Compound & Symmetry & Method & Remark & Result \\
\hline
ScRu4B4 & I41/acd & DFT (r2SCAN) & - & unscreened Drude plasma frequency ħω_p 2.02 eV; unscreened plasma energy (minimum over polarisation directions) 1.81 eV; solar absorptance of an opaque sample 44 %; T$_{vis}$ of a 10 nm film 16 %; energy width ΔE of the hyperbolic window 0.00 eV; interband ε$_2$ averaged over 800–2500 nm 29 \\
C$_{14}$H$_{16}$N$_2$O$_4$ & Pc & r²SCAN+rVV10 & - & average partial charge on carbon by Bader partitioning 0.38 e; average partial charge on hydrogen by Bader partitioning 0.15 e; average partial charge on oxygen by Bader partitioning -1.25 e; average partial charge on nitrogen by Bader partitioning -1.33 e \\
Sc$_4$AsPSe$_2$ & P2/m & DFT (r2SCAN) & - & elastic stiffness constant C$_{46}$ 17.6 GPa \\
Zn$_3$AuLa$_2$Ge$_4$ & P$\bar{4}$m2 & DFT (r2SCAN) & - & occupation n_3d per Zn atom 9.9; Zn 3d-band center vs. E$_F$ (occupied states) -8.11 eV; occupation n_4s per Ge atom 1.6; Ge 4s-band center vs. E$_F$ (occupied states) -8.95 eV; occupation n_4p per Ge atom 3.3; Ge 4p-band center vs. E$_F$ (occupied states) -3.38 eV \\
Cs3Cu5O4 & P21/c & hybrid DFT (HSE06) & - & calculated direct band gap 3.10 eV; calculated band-gap energy (incl. SOC) 3.09 eV \\
Al$_5$La$_4$Br$_2$ & Cmmm & DFT (r2SCAN) & - & average QTAIM atomic volume of La 25.6 Å³; average QTAIM atomic volume of Al 26.0 Å³; average QTAIM atomic volume of Br 37.2 Å³ \\
NiTlAsBr$_6$ & P312 & r²SCAN+U+rVV10 & - & E_above_hull 60 meV per atom; ρ$_{calc}$ 4.84 g/cc; formation energy E$_f$ calculated with spin–orbit coupling (SOC) -0.568 eV per atom \\
Hg$_3$Fr$_2$Te$_2$ & C2/m & r²SCAN+rVV10 & - & E_above_hull 55 meV per atom; ρ$_{calc}$ 7.73 g/cc; formation energy E$_f$ calculated with spin–orbit coupling (SOC) -0.579 eV per atom \\
Pt$_3$RhSc$_4$ & P4/mmm & DFT (r2SCAN) & - & L* 76; CIELAB a* 7; color parameter b* 35; C* 36 \\
MnAu8Al2 & P-1 & DFT (r2SCAN) & - & elastic stiffness constant C$_{44}$ 34.8 GPa; elastic stiffness constant C$_{55}$ 31.5 GPa; elastic stiffness constant C$_{66}$ 32.3 GPa; elastic stiffness constant C$_{14}$ 4.6 GPa; elastic stiffness constant C$_{15}$ 2.3 GPa; elastic stiffness constant C$_{16}$ 2.6 GPa \\
Cu$_2$Sc$_2$Si$_3$ & Cmcm & DFT (r2SCAN) & - & Cu-site V$_{zz}$ -1.72 ×10²¹ V/m²; Cu-site field-gradient asymmetry parameter 0.48; magnitude of the Cu quadrupole coupling constant 9.15 MHz; highest pure quadrupole resonance frequency of copper 4.75 MHz \\
PtTi$_3$O & I4/mcm & DFT (r2SCAN) & metallic, and in good metals electrons carry most of the heat & glass limit of κ$_{lat}$ 1.0 W/m-K \\
Ga$_4$YCa & I$\bar{4}$m2 & DFT (r2SCAN) & - & imaginary part of the dielectric constant due to interband transitions at 3 eV 13; imaginary part of the dielectric constant due to interband transitions at 5 eV 8.7 \\
Al$_6$Rh$_5$Ru & Immm & DFT (r2SCAN) & - & unscreened Drude plasma frequency ħω_p 4.40 eV; unscreened plasma energy (minimum over polarisation directions) 4.33 eV; energy of the lowest-lying plasmon 19.96 eV; solar absorptance of an opaque sample 48 %; T$_{vis}$ of a 10 nm film 28 %; energy width ΔE of the hyperbolic window 0.00 eV \\
In$_2$Pt$_3$Si & Cmcm & DFT (r2SCAN) & - & (ρλ)_max (worst transport axis) 22.5 ×10⁻¹⁶ Ω m² \\
SrHgNpBr6 & P312, no. 149 & r²SCAN+rVV10 & - & E_above_hull 167 meV per atom; cohesive energy 3.45 eV per atom; ρ$_{calc}$ 4.70 g/cc; formation energy E$_f$ calculated with spin–orbit coupling (SOC) -1.602 eV per atom \\
YLa$_2$Rb$_3$Te$_6$ & C2/m & r²SCAN+rVV10 & - & La-site V$_{zz}$ 2.10 ×10²¹ V/m²; La-site field-gradient asymmetry parameter 0.03; magnitude of the La quadrupole coupling constant 10.5 MHz; highest pure quadrupole resonance frequency of lanthanum 2.24 MHz; Y-site V$_{zz}$ 0.141 ×10²¹ V/m²; Y-site field-gradient asymmetry parameter 0.65 \\
C11H4O3S2 & P21 & r²SCAN+rVV10 & - & shear elastic modulus 8.2 GPa; Young's modulus 20.7 GPa; Poisson coefficient 0.26; ρ$_{calc}$ 1.77 g/cc; bulk modulus of elasticity 12.5 GPa; elastic anisotropy (universal index) 2.2 \\
Cr$_2$AlSrO$_8$ & Cm & r²SCAN+U & - & N(E$_F$) 0.42 per eV per atom \\
Ag$_3$LaF$_6$ & P2$_1$/c & r²SCAN shifted to the HSE06 gap & - & RI at 589 nm (vibration direction 33° from a) 1.77; refractive index along the b axis at 589 nm 1.78; index of refraction at 589 nm for light polarized 11° from the c-axis 1.80 \\
InFe$_2$Ba$_3$O$_8$ & P$\bar{3}$m1 & r²SCAN+U & - & shear elastic modulus 44.8 GPa; Young's modulus 116 GPa; Poisson coefficient 0.29; ρ$_{calc}$ 5.73 g/cc; bulk modulus of elasticity 92.8 GPa; elastic anisotropy (universal index) 0.37 \\
In$_6$RhCa$_2$ & P$\bar{3}$m1 & DFT (r2SCAN) & - & bulk modulus B 57 GPa \\
VTl$_6$Br$_8$ & Fm$\bar{3}$m & r²SCAN+U+rVV10 & - & formation energy -0.95 eV per atom \\
Al$_2$Au$_2$Eu & P4/nmm & DFT (r2SCAN) & - & (ρλ)_max (worst transport axis) 25.0 ×10⁻¹⁶ Ω m² \\
Sc3Te2Se2 & C2/m & r²SCAN+rVV10 & - & elastic stiffness constant C$_{11}$ 106 GPa; elastic stiffness constant C$_{12}$ 37.8 GPa; elastic stiffness constant C$_{13}$ 31.4 GPa; elastic stiffness constant C$_{22}$ 118 GPa; elastic stiffness constant C$_{23}$ 17.9 GPa; elastic stiffness constant C$_{33}$ 114 GPa \\
PdPbF$_5$ & C2/c & r²SCAN shifted to the HSE06 gap & - & calculated excess of the optical onset over the energy gap 0.05 eV; direct-transition absorption onset at α = 10 × 10⁴ cm⁻¹ 3.09 eV; absorption coefficient at 589 nm from direct transitions 0.00 per μm; ideal solar cell efficiency for a 0.5 μm thick absorber with direct absorption only 3.5 % \\
In$_3$Sc$_4$Ge & Pmm2 & DFT (r2SCAN) & - & imaginary part of the dielectric constant due to interband transitions at 0.5 eV 52; imaginary part of the dielectric constant due to interband transitions at 0.75 eV 23; imaginary part of the dielectric constant due to interband transitions at 1 eV 19; imaginary part of the dielectric constant due to interband transitions at 1.25 eV 18; imaginary part of the dielectric constant due to interband transitions at 1.5 eV 16; imaginary part of the dielectric constant due to interband transitions at 2 eV 15 \\
BiSb & Imm2 & r²SCAN+rVV10 & - & magnitude of the Sb quadrupole coupling constant 65.9 MHz; highest pure quadrupole resonance frequency of antimony 19.4 MHz \\
Pd$_2$Ta$_4$N & Fd$\bar{3}$m & DFT (r2SCAN) & - & plasma frequency ω$_p$ 1.96 eV; Fermi-surface rms average of v$_F$ 1.98 ×10⁵ m/s; product of resistivity and mean free path 27.8 ×10⁻¹⁶ Ω m² \\
IrBaSi & Cmce & DFT (r2SCAN) & - & shear elastic modulus 25.2 GPa; Young's modulus 68.2 GPa; Poisson coefficient 0.35; ρ$_{calc}$ 7.51 g/cc; bulk modulus of elasticity 67.5 GPa; elastic anisotropy (universal index) 3.4 \\
Tl3PaV2Se6 & C2/m & r²SCAN+rVV10 & - & E_above_hull 0.0 meV per atom; cohesive energy 4.34 eV per atom; ρ$_{calc}$ 7.78 g/cc; formation energy E$_f$ calculated with spin–orbit coupling (SOC) -0.980 eV per atom \\
Sc2Mg2InGa & P-6m2 & DFT (r2SCAN) & - & imaginary part of the dielectric constant due to interband transitions at 3 eV 15; imaginary part of the dielectric constant due to interband transitions at 5 eV 6.9 \\